Simulation summary

Within DFT-LDA, a (11-20) film of CuCoS2 (about 12 Å thick (on the ordered crystal's own axes), with Ni for the outermost Co) is found to have a calculated E$_g$ of 0.0 eV. The (0001) surface plane of CsNa$_2$Bi (P$\bar{3}$m1) (11.4 Å film) was studied in r²SCAN, where its VBM depth below vacuum equals 1.4 eV. Neutral Mn on the At site (Mn$_{\mathrm{At}}$) in MnAt$_2$ (C2/m) (36-atom cell) was studied in mBEEF, where its net μ$_{spin}$ per cell equals 4 Bohr magnetons and its maximum local spin moment equals 4.503 Bohr magnetons. Within HSE, Na incorporated on the Nb sublattice (Na$_{\mathrm{Nb}}$) in Nb$_3$Ir (Pm$\bar{3}$n) (1 in 24) is found to have an average DOS within approximately ±0.4 eV of the Fermi level of 0.450 states/eV per atom. A neutral As vacancy (site 3 of 3) in Ga7As6Sb (I-4m2) (28-atom cell, from the pure elements) was studied in r²SCAN+SOC (remark: doubtful: it includes the strain energy of another functional's geometry), where its formation enthalpy equals 3.3 eV. Within GGA-PBEsol, the (100) surface plane of stannite Ag$_2$CdGeSe$_4$ (I$\bar{4}$2m) (5.9 Å film) is found to have an electron affinity χ of 4.4 eV. The (100) surface plane of La$_2$Pd$_2$Sn (P4/mbm) (7.8 Å film) was studied in GGA-PBEsol, where its surface energy per unit area equals 1.2 J m⁻². sodium triniobate (Ibam) was studied in GGA-PBEsol, where its E$_f$ equals -2.7 eV per atom. Within HSE, Pb incorporated on the Sb sublattice (Pb$_{\mathrm{Sb}}$) in Y$_3$Sb$_2$S (P$\bar{3}$m1) (1 in 8) is found to have an average DOS within approximately ±0.4 eV of the Fermi level of 0.234 states/eV per atom. Neutral Ti on the Hf site (Ti$_{\mathrm{Hf}}$) in Hf$_2$TiSi$_2$ (P4/mbm) (30-atom cell, from the pure elements) was studied in GGA-PBEsol, where its formation enthalpy equals 0.2 eV. Au substituting for Pt (site 3 of 3) in PuPt5 (Cm) (1 in 30) was studied in PET-OMat-S (machine-learned potential), where its substitution energy equals 0.4 eV. PtNi$_2$Si$_3$ (R3m) was studied in r²SCAN+rVV10 (remark: doubtful: it includes the strain energy of another functional's geometry), where its E$_f$ equals -0.4 eV per atom.